InGaBi2 (P3m1); PBEsol; DOS within ~0.2 eV of EF: 0.100 states/eV per atom
B4N3As (Imm2); PBE+D3(BJ); DOS within ~0.2 eV of EF: 0.056 states/eV per atom